Simulation summary

formula & system & theory & widest H–Al–O angle [degrees] \\
\hline
gaseous AlH3(thf)⁺ & doublet, cation of: trihydrido(tetrahydrofuran)aluminium & ωB97X-D3(BJ) & 113 \\